Formula, Symmetry, Case, Method, Result
Sc₆Al₂N, "Fm-3m, #225", "(111) facet, terminated by Sc₃Al over N", r²SCAN, half the trace of the surface stress tensor (tensile positive) 0.9 N/m
HfZr₂C₃, "C2/m, #12", "(131) facet, terminated by HfZr₂C₃ over HfZr₂C₃", r²SCAN, outward relaxation of surface C atoms relative to the slab center -0.02 Å; outward relaxation of surface Zr atoms relative to the slab center -0.07 Å; outward relaxation of surface Hf atoms relative to the slab center -0.11 Å